First-principles data

K2PbP3 (space group R-3m) by GGA-PBEsol (remark: doubtful: it includes the strain energy of another functional's geometry) -> alloy formation enthalpy from the Fd-3m parent compounds KPb2 and KP2 0.428 meV/atom